At the PET-OMat-S (machine-learned potential) level, Hf3Ti2Ga3 (P63/mcm) (+0.8% biaxial strain in the (0001) plane) shows a strain-induced change in total energy of 2.119 meV per atom and a mean in-plane normal stress in the tension-positive convention of 2.273 GPa.

At the GFN1-xTB (tight binding) level, SnSi4 (R3m) (+2.4% biaxial strain in the (0001) plane) shows a strain-induced change in total energy of 11.72 meV per atom and a mean in-plane normal stress in the tension-positive convention of 3.158 GPa.

At the MACE-MPA-0+D3(BJ) (machine-learned potential) level, Lu2TaNbO8 (P2) (-2.25% uniaxial strain along [100], other dimensions held) shows a strain-induced change in total energy of 6.593 meV per atom and a uniaxial normal stress (compression negative) of -8.104 GPa.

According to PET-OMat-S (machine-learned potential), rhombohedral Li$_8$O$_6$Sn (R$\bar{3}$) ((10$\bar{1}$0) biaxial strain, ε = -2%) has a strain-induced change in total energy of 4.375 meV per atom and a mean in-plane normal stress in the tension-positive convention of -4.001 GPa.

At the MACE-MPA-0 (machine-learned potential) level, rhombohedral B$_{13}$C$_2$ ((10$\bar{1}$0) biaxial strain, ε = +1.5%) shows a strain-induced change in total energy of 3.869 meV per atom and a mean in-plane normal stress in the tension-positive convention of 5.615 GPa.

At the PBE level, CuPt-ordered In$_{0.5}$Ga$_{0.5}$As (R3m) ((0001) biaxial strain, ε = +1.2%) shows a strain-induced change in total energy of 2.564 meV per atom and a mean in-plane normal stress in the tension-positive convention of 1.282 GPa.

According to EAM (force field), orthorhombic MoTaW (Fmm2) ((001) biaxial strain, ε = +1.6%) has a strain-induced change in total energy of 10.66 meV per atom and a mean in-plane normal stress in the tension-positive convention of 6.313 GPa.

According to GFN1-xTB (tight binding), SnGe4Si (P3m1) (-2.25% biaxial strain in the (11-20) plane) has a strain-induced change in total energy of 9.538 meV per atom and a mean in-plane normal stress in the tension-positive convention of -2.527 GPa.

At the SevenNet-0 (machine-learned potential) level, B2 CuPd (Pm$\bar{3}$m) (+2% (001) biaxial strain, out-of-plane dimension fixed) shows a strain-induced change in total energy of 9.666 meV per atom and a mean in-plane normal stress in the tension-positive convention of 5.379 GPa.

According to PBEsol, a freestanding sheet of AsSbSeTe$_2$ (in-plane ε$_{xx}$ = ε$_{yy}$ = +3%) has a strain-induced change in total energy of 14.27 meV per atom and an average in-plane stress σ$_{2D}$ (+ tensile, − compressive) of 2.543 N/m.

At the SevenNet-0 (machine-learned potential) level, monoclinic ordered ZnGe$_{0.5}$Si$_{0.5}$N$_2$ (Pc) (+2.25% (001) biaxial strain, out-of-plane dimension fixed) shows a strain-induced change in total energy of 13.85 meV per atom and a mean in-plane normal stress in the tension-positive convention of 8.457 GPa.

At the PBEsol level, rhombohedral S$_3$SbTl$_3$ (R3m) (+1.5% strain applied along the [11$\bar{2}$0] axis) shows a strain-induced change in total energy of 0.528 meV per atom and a uniaxial normal stress (compression negative) of 0.407 GPa.

According to r2SCAN+rVV10, In2PAs (R3m) (-2.4% biaxial strain in the (0001) plane) (remark: doubtful: it includes the strain energy of another functional's geometry) has a strain-induced change in total energy of -2.352 meV per atom.

At the PBE level, tetragonal Ba$_3$O$_9$SnTi$_2$ (P4/mmm) ((100) biaxial strain, ε = +1.6%) shows a strain-induced change in total energy of 5.784 meV per atom and a mean in-plane normal stress in the tension-positive convention of 4.399 GPa.

At the SevenNet-l3i5 (machine-learned potential) level, orthorhombic Ag$_2$CoCu (Ama2) (-1% strain applied along the [010] axis) shows a strain-induced change in total energy of 0.309 meV per atom and a uniaxial normal stress (compression negative) of -0.653 GPa.

At the MEAM (force field) level, 4H-SiC (P63mc) (+3% biaxial strain in the (0001) plane) shows a strain-induced change in total energy of 35.81 meV per atom and a mean in-plane normal stress in the tension-positive convention of 17.51 GPa.

According to MACE-MPA-0 (machine-learned potential), TiTaSi4 (Amm2) (+1% uniaxial strain along [010]) has a strain-induced change in total energy of 1.078 meV per atom and a uniaxial normal stress (compression negative) of 2.377 GPa.

According to PBEsol, cubic perovskite KNbO$_3$ ((001) biaxial strain, ε = +1%) has a strain-induced change in total energy of 3.268 meV per atom and a mean in-plane normal stress in the tension-positive convention of 4.407 GPa.

According to MACE-MPA-0 (machine-learned potential), corundum-type Mg$_4$O$_9$Ta$_2$ ((11$\bar{2}$0) biaxial strain, ε = -1.2%) has a strain-induced change in total energy of 2.934 meV per atom and a mean in-plane normal stress in the tension-positive convention of -3.556 GPa.

According to PBE, monoclinic ordered W$_{0.375}$Mo$_{0.625}$N (Cm) (uniaxially strained by +1.5% along [001], zero transverse strain) (remark: doubtful) has a strain-induced change in total energy of 4.600 meV per atom.

According to LDA, cubic F$_2$Sr (Fm$\bar{3}$m) ((110) biaxial strain, ε = +1%) has a strain-induced change in total energy of 1.099 meV per atom and a mean in-plane normal stress in the tension-positive convention of 1.370 GPa.

At the PBE level, rhombohedral ordered Sc$_{0.75}$Al$_{0.25}$N (R$\bar{3}$m) ((10$\bar{1}$0) biaxial strain, ε = -0.75%) shows a strain-induced change in total energy of 1.809 meV per atom and a mean in-plane normal stress in the tension-positive convention of -3.608 GPa.

At the MACE-MPA-0 (machine-learned potential) level, LaRu2Ge2 (I4/mmm) (+2% biaxial strain in the (110) plane, other dimensions held) shows a strain-induced change in total energy of 12.46 meV per atom and a mean in-plane normal stress in the tension-positive convention of 4.970 GPa.

At the PBE level, rhombohedral ordered Ga$_{0.5}$Al$_{0.5}$As$_{0.5}$Sb$_{0.5}$ (R3m) ((0001) biaxial strain, ε = +0.8%) shows a strain-induced change in total energy of 1.323 meV per atom and a mean in-plane normal stress in the tension-positive convention of 0.979 GPa.

At the SevenNet-l3i5 (machine-learned potential) level, orthorhombic AlFe$_3$Ni$_3$Sb (Amm2) ((001) biaxial strain, ε = +0.75%) shows a strain-induced change in total energy of 0.827 meV per atom and a mean in-plane normal stress in the tension-positive convention of 1.397 GPa.

At the PET-OMAD-S (machine-learned potential) level, trigonal ordered Cd$_{0.5}$Hg$_{0.25}$Zn$_{0.25}$S (P3m1) (+1.6% (0001) biaxial strain, out-of-plane dimension fixed) shows a strain-induced change in total energy of 5.010 meV per atom and a mean in-plane normal stress in the tension-positive convention of 2.043 GPa.

At the PBE level, orthorhombic As$_3$Ga$_3$In$_2$N$_2$ (Imm2) (-0.5% strain applied along the [100] axis) shows a strain-induced change in total energy of 0.189 meV per atom and a uniaxial normal stress (compression negative) of -0.564 GPa.

At the PBE level, MgZn3O4 (Cm) (+1.2% biaxial strain in the (100) plane) (remark: doubtful: it includes the strain energy of another functional's geometry) shows a strain-induced change in total energy of -3.288 meV per atom.

According to PET-MAD-S 1.6 (machine-learned potential), PtPb (P63/mmc) (+1% biaxial strain in the (10-10) plane, other dimensions held) has a strain-induced change in total energy of 2.912 meV per atom and a mean in-plane normal stress in the tension-positive convention of 2.071 GPa.

According to PBEsol, spinel ZnGa2O4 (Fd-3m) (+2% uniaxial strain along [111]) has a strain-induced change in total energy of 3.210 meV per atom and a uniaxial normal stress (compression negative) of 5.675 GPa.

According to PET-OMAD-S+D3(BJ) (machine-learned potential), rhombohedral Bi$_8$Te$_9$ (R$\bar{3}$m) ((0001) biaxial strain, ε = +2%) has a strain-induced change in total energy of 2.910 meV per atom and a mean in-plane normal stress in the tension-positive convention of 0.722 GPa.

According to PBEsol, orthorhombic C$_2$TaZr (Pmm2) ((001) biaxial strain, ε = -2.25%) (remark: doubtful) has a strain-induced change in total energy of 24.11 meV per atom.